r²SCAN and HSE06 predicts that triclinic KGdMo₂O₈ has a static dielectric constant ε0 of 10.